* monoclinic ScNbO$_{4}$ (scandium orthoniobate) in C2/m, (110) surface plane, 11.1 Å thin film: r2SCAN electron affinity 3.4 eV
* LuCoO3 perovskite in Pnma, (100) surface, 8.1 Å film: r2SCAN electron affinity 4.7 eV
* Pb3CdSnS5 in R3m, (11-20) surface, 4.1 Å film: PBEsol electron affinity 3.2 eV
* rhombohedral Na$_{2}$PdCl$_{6}$ (disodium hexachloropalladate) in R$\bar{3}$, 2D sheet, 2 layers thick: TASK electron affinity 6.1 eV
* cupric molybdate-III in P$\bar{1}$, (010) surface plane, 14.5 Å thin film: v2-sregTM (remark: not the ground state) electron affinity 6.4 eV
* rhombohedral SrGeF in R$\bar{3}$m, (11$\bar{2}$0) surface plane, 4.1 Å thin film: HSE06 electron affinity 2.5 eV
* hexagonal HfK$_{2}$H$_{6}$ in P$\bar{6}$2m, (10$\bar{1}$0) surface plane, 21.7 Å thin film: PBEsol electron affinity 0.7 eV
* RhPoBr, neutral rhodium vacancy in a sheet, 36-atom supercell: HISS electron affinity 4.6 eV
* rhombohedral ordered Mg$_{0.25}$Hg$_{0.75}$Te in R3m, (11$\bar{2}$0) surface plane, 4.6 Å thin film: PBEsol+D3(BJ) electron affinity 3.3 eV
* trigonal As$_{2}$Se$_{3}$ (diarsenic triselenide) in P$\bar{3}$m1, 2D sheet, 1 layer thick: HSE06+D3 electron affinity 4.4 eV
* monoclinic AgCsS$_{3}$ in C2/c, (001) surface plane, 10.3 Å thin film: r2SCAN+D3(BJ) electron affinity 2.9 eV
* monoclinic HgGeSe in P2$_{1}$/m, (010) surface plane, 9.9 Å thin film: LDA electron affinity 4.5 eV
* monoclinic InYSe$_{3}$ in P2$_{1}$/m, (010) surface plane, 8.3 Å thin film: HSE12 electron affinity 3.9 eV
* BiF3 in Pnma, (100) surface, 16.3 Å film: r2SCAN+D4 electron affinity 2.7 eV
* trigonal KGeVCl$_{6}$ in P312, (11$\bar{2}$0) surface plane, 6.5 Å thin film: LDA electron affinity 4.9 eV
* monoclinic CuGeO$_{3}$ (copper metagermanate) in C2/m, 2D sheet, 1 layer thick: rVV10 (remark: not the ground state) electron affinity 6.2 eV